Calculated properties

* K2ClBr (R-3m), -1.5% uniaxial strain along [11-20]: GGA-PBE lowest q = 0 optical phonon frequency ν_opt (minus sign if imaginary) 79.95 cm⁻¹
* NiCo2S4 (C2/m): revPBE E_form -0.27 eV per atom